Computed values

1. orthorhombic ZrVCo (Imma): PBEsol (remark: doubtful: the cell and its end members may not have kept one structure) energy of mixing from V2Co and Zr2Co in the I4/mcm structure -66.74 meV/atom